DFT results

At the r²SCAN on HSE06 geometries level, the complex formed by substitutional Ti on the Ga site and a Ga vacancy in beta-gallium oxide (charge 0, spin 1, on the Ga site with 4 O at a mean 1.84 Å and the Ga site with 4 O at a mean 1.84 Å, about C2h symmetry, nucleus: Ga with 4 O at 1.83 to 1.88 Å, 3.25 Å from the atom with the most spin, mean of 4 alike) (remark: the isotropic part lacks core polarization; in a test radical the isotropic part was over 25% off the all-electron value) shows an isotropic hf interaction constant a of ⁶⁹Ga of -1.77 MHz and a dipolar hyperfine coupling T(⁶⁹Ga) (A∥ = A$_{iso}$ + 2T) of 0.20 MHz. According to PBEsol on HSE06 geometries, interstitial Co in wurtzite GaN [P63mc] (charge +2, spin 3/2, about C3v symmetry, nucleus: Ga with 4 N at 1.94 to 1.98 Å, 3.82 Å from the atom with the most spin, mean of 3 alike) (remark: the isotropic part lacks core polarization) has an isotropic hf interaction constant a of ⁶⁹Ga of -1.08 MHz and a dipolar hyperfine coupling T(⁶⁹Ga) (A∥ = A$_{iso}$ + 2T) of 0.56 MHz. At the DD-PBE0 on HSE06 geometries level, the complex formed by substitutional Hf on the In site and the O self-interstitial in IGZO [#10] (Ga and Zn ordered in rows, charge 0, spin 1/2, on the In site with 6 O at a mean 2.19 Å, about Cs symmetry, nucleus: Ga with 5 O at 1.87 to 2.16 Å, 4.45 Å from the atom with the most spin, mean of 2 alike) (remark: this charge is never the stable one; the isotropic part lacks core polarization) shows an isotropic hf interaction constant a of ⁶⁹Ga of -1.90 MHz and a dipolar hyperfine coupling T(⁶⁹Ga) (A∥ = A$_{iso}$ + 2T) of 0.20 MHz. At the r²SCAN on HSE06 geometries level, a vacancy of Ga in zinc-blende GaAs [F-43m] (charge -1, spin 1, about C3v symmetry, nucleus: Ga with 4 As at 2.44 to 2.47 Å, 2.44 Å from the atom with the most spin, mean of 3 alike) (remark: probably depends on the cell's size; the isotropic part lacks core polarization; in a test radical the isotropic part was over 25% off the all-electron value) shows an isotropic hf interaction constant a of ⁶⁹Ga of -15.7 MHz and a dipolar hyperfine coupling T(⁶⁹Ga) (A∥ = A$_{iso}$ + 2T) of 1.09 MHz.